At the DFT (PBE) level, monoclinic Al2 In4 N3 P3 in Cm shows an average nearest-neighbor distance for aluminum atoms of 1.937 Å and an average nearest-neighbor distance for indium atoms of 2.273 Å.